Benchmark for Ti2FeRu4RhB2 (P4/mbm)

Net moment: calculated: DFT (r2SCAN) 0 μB/atom | expt.: 0.06 μB (saturation moment per atom)